La7Bi3N2 (No. 139), Vac_{Bi}^{0} center (12-fold site), 24-atom cell, from the pure elements
functional: HSE06 hybrid DFT
remark: doubtful: it includes the strain energy of another functional's geometry
formation energy: 4.26 eV